First-principles data

With DFT-LDA, we obtain for a Si dopant on a Pb site (SiPb) in β-PbO [Pbcm, No. 57] (1/16 substitution) (remark: doubtful: it includes the strain energy of another functional's geometry) a substitution energy of -0.96 eV. Calculations on a Br dopant on a P site (BrP) (site 2 of 2) in α-CdP2 (1/16 substitution) with HSE yield a substitution energy of 0.44 eV.